Task: estimate the r2SCAN molecular dynamics result for a knocked-on gallium atom in hexagonal gallium nitride [#186] (wurtzite, coordinated by 4 N, 192-atom supercell at 0 K, recoil direction about 3° from [11-20] and 33° from the direction to a bonded neighbor, impact parameter 0.2 Å with the Ga atom 3.2 Å ahead, single trajectory at a recoil energy of 74 eV) (remark: the pseudopotentials are a few % off in the closest collision).
Answer: excess potential energy over the defect-free crystal at t = 57.84 fs 40.03 eV, excess potential energy over the defect-free crystal at t = 85.84 fs 48.52 eV, excess potential energy over the defect-free crystal at t = 129.03 fs 46.87 eV, excess potential energy over the defect-free crystal at t = 193.81 fs 39.15 eV, excess potential energy over the defect-free crystal at t = 290.8 fs 34.46 eV and excess potential energy over the defect-free crystal at t = 434.26 fs 23.97 eV

Q: What does HSE06-D3(BJ)//r2SCAN+rVV10 with a ωB97M-V cluster correction give for the reaction Si-H* + Sn(iPr)(NMe2)3 → Si-Sn(iPr)(NMe2)2* + HNMe2 (ligand exchange on a hydrogen-ended surface) on dimerized silicon (100)-(2×1) with one Si–H bond per dimer atom (A_cell = 1.18 nm²) (remark: not checked against measurements)?
A: The reactant adsorption energy (negative if bound) is -0.75 eV, the E(separated products) − E(separated reactants) is -0.96 eV and the ΔE_rxn from separated reactants to products still adsorbed on the surface is -0.51 eV.

Task: estimate the LAK on r2SCAN geometries result for a Zn atom (bonded to 4 O; 3.40 Å from the defect) at interstitial H (charge -1; as a hydroxyl; nearest metals Zn at 2.4 Å, Zn at 2.4 Å, Zn at 2.7 Å, Zn at 2.7 Å and Zn at 3.0 Å) in indium zinc oxide (amorphous, 1 In per 5 Zn) (remark: such values missed their lab check; a learned potential made the glass; it may ionize in a larger cell; metals trap two of the electrons, and in HSE06 such forms are almost never as stable as charge +1; includes a lasting rearrangement of the glass).
Answer: ⁶⁷Zn quadrupolar coupling constant C_Q -12.6 MHz

Q: What does TASK on r2SCAN geometries give for β-Ga2O3 (C2/m) with Ta on 8.33% of the Ga sites (3.2×10²¹ cm⁻³) (periodic array of neutral dopants, site beside 6 O, at the undoped r2SCAN lattice, site symmetry m, no spin-orbit coupling) (remark: not checked against measurements; dopant states pin the Fermi level, so the carrier count is an estimate)?
A: The centroid of the lowest majority-spin Ta d-derived conduction-band level above the VBM is 4.41 eV, the bottom edge of the lowest Ta d level (majority spin) in the CB relative to the VBM is 4.14 eV, the top of the lowest spin-majority Ta d-derived band in the CB, measured from the VBM is 4.63 eV, the occupancy of the lowest majority-spin Ta d level in the conduction band is 100 % and the Ta character of the lowest majority spin Ta d-derived conduction-band level is 77 %.

Task: estimate the HSE06 on r2SCAN geometries result for an O atom (bonded to 4 In; 3.60 Å from the defect) at interstitial H (charge -1; as H on metal; nearest metals In at 1.9 Å, In at 2.0 Å, Zn at 2.3 Å, Zn at 2.8 Å and In at 3.2 Å) in a-InGaZnO (In:Ga:Zn = 3:1:2) (remark: such values missed their lab check; a learned potential made the glass; usually not the lowest form at this charge).
Answer: C_Q(¹⁷O) -2.35 MHz

Q: What does HSE06-D3(BJ)//r2SCAN+rVV10 give for the ligand transfer F* + SiBr4 → Br* + SiFBr3, which hands Br to a top Hf atom (originally bonded to 6 F) on glassy HfF4 (1.39 nm² slab cell) (remark: r2SCAN+rVV10 missed its lab check on barriers; one site of one small amorphous model)?
A: The E(TS) − E(adsorbed state) is 0.73 eV, the transition state energy with respect to the separated reactants is 0.07 eV, the transition-state energy relative to the adsorbed products is 0.89 eV and the effective activation energy Ea,eff (largest uphill climb from any state to a later one, desorption included) is 0.73 eV.

Task: estimate the optB88-vdW//rev-vdW-DF2 result for the dissociation of adsorbed CH2CNH into adsorbed CH2CN and H on the Hf/N-terminated HfN(100) surface (remark: not checked against measurements).
Answer: reaction energy relative to isolated adsorbed species, without coadsorbate interactions -0.53 eV

Q: What does r2SCAN+rVV10 give for a C atom (in C5H5Co; bonded to H, 2 C and Co; one of 5 alike) of the adsorbed product of the step O-H* + CoCp2 → O-Co(C5H5)* + CpH on hydroxylated α-Al2O3(0001) termination with 15.3 μ-OH/nm² (coverage = 0.73/nm2) (remark: the program warned about the relaxation's electronic state; the product may have lower forms)?
A: The internuclear distance of the carbon-hydrogen bond is 1.08 Å, the minimum bond distance r_min(C–C) is 1.41 Å, the longest C–C bond length is 1.42 Å, the internuclear distance of the carbon-cobalt bond is 2.32 Å and the vertical distance above the highest heavy atom of the adsorbate-free surface is 3.3 Å.

Q: What does HSE06 hybrid DFT give for a substitutional Cd impurity at the Si site in zinc-blende Si0.5Ge0.5 [#216] (an ordered alloy, charge 0, spin 1, about C3v symmetry, nucleus: Si with 4 Ge at 2.38 to 2.41 Å, 2.38 Å from the atom with the most spin, mean of 6 alike) (remark: the ground state is unsure; probably depends on the cell's size; the isotropic part lacks core polarization)?
A: The ²⁹Si principal hyperfine coupling constant (smallest in magnitude) is 1.81 MHz, the ²⁹Si A-tensor principal component of second-largest magnitude is 2.32 MHz and the largest-magnitude principal value of the ²⁹Si hyperfine tensor is -4.00 MHz.

Q: What does LAK on r2SCAN geometries give for a Zn atom (bonded to 5 O; to 4 O without the defect; 3.13 Å from the defect) at an O vacancy (charge 0; the missing O was bonded to 2 Ga and 1 Zn; nearest metals Ga at 1.3 Å, Ga at 1.5 Å, Zn at 3.1 Å, Ga at 3.9 Å and In at 3.9 Å) in low-density amorphous InGaZnO4 (5.24 g/cm³) (remark: such values missed their lab check; a learned potential made the glass)?
A: The ⁶⁷Zn quadrupolar coupling constant C_Q is -25.3 MHz.

Q: What does r2SCAN+rVV10 give for a gain peak (mostly the bend of CH bonded to two O) in the infrared difference spectrum (after less before, reacting groups only, field normal to the surface, 20 cm-1 line width) of the step O-HfCl3* + HCOOH → O-HfCl2(O2CH)* + HCl (earlier: HfCl4 binds at O-H and loses Cl as HCl) on α-cristobalite SiO2(101) with 4.9 single silanols per nm² (1.6 nm² cell) (remark: such values missed their lab check in r2SCAN+rVV10; the product may have lower forms)?
A: The vibrational frequency in the harmonic approximation is 1309 1/cm.

Task: estimate the r2SCAN meta-GGA result for V_O near the SiO2/Si0.5Ge0.5(001) interface, Si0.5Ge0.5 strained to Si (5.7 Å into the amorphous SiO2 from interface 1, total charge 0, reaction: Si-Si + H2 → Si-H + H-Si) (remark: one path at one site in one model; the reactants have a lower arrangement; not checked against measurements).
Answer: energy of the reaction-path starting point relative to the neutral site and H2 at infinite separation 0.56 eV